Simulation summary

Within PET-OMat-S (machine-learned potential), trigonal AlGa3N4 (space group P3m1, trigonal) (remark: doubtful: the cell and its end members may not have kept one structure) is found to have an enthalpy of mixing ΔH_mix from the P63mc end members AlN and GaN of 5.742 meV atom⁻¹.